clean C54-TiSi$_2$(001), P atom (bonded to 3 H, and to Ti of the surface) of intact adsorbed PH3, areal coverage of 0.64 per square nanometer
functional: r2SCAN+rVV10
remark: the thin slab distorts; the surface is metastable, as it has a lower form; at best metastable, as a reacted form is lower
d$_{min}$(P–H): 1.41 Å
max. P-H bond distance: 1.42 Å
P–Ti(surf) bond length: 2.58 Å
Δz above the uppermost heavy atom of the adsorbate-free surface: 2.5 Å